Compound & Space group & Method & Remark & Highest zone-center phonon [cm⁻¹] \\
\hline
Mn1 Mo2 Ti3 & R$\bar{3}$m, no. 166 & SevenNet-l3i5 (machine-learned potential) & without LO-TO splitting & 392 \\